We ran MACE-MPA-0 (machine-learned potential) on the neutral point defect V_Sb (next to 1 Al and 3 Ga) in Al2Ga4P3Sb3 (Pm) (24-atom cell, from the pure elements) and found that its formation energy is 2.02 eV.
We ran WC on the neutral point defect V_Ga in ordered In0.375Ga0.5Al0.125As (Amm2) (32-atom cell, from the pure elements) (remark: doubtful: it includes the strain energy of another functional's geometry) and found that its formation energy is 2.86 eV.
When the neutral point defect V_Sb (4-fold site) in SnNi4Sr2Sb3 (P-4m2) (30-atom cell, from the pure elements) is calculated with MACE-MPA-0 (machine-learned potential), the formation energy is 2.13 eV.
When the neutral point defect Ba_i in NbBa3NaO6 (R-3c) (44-atom cell, from the pure elements) is calculated with r²SCAN+D3(BJ)-ATM, the formation energy is 4.13 eV.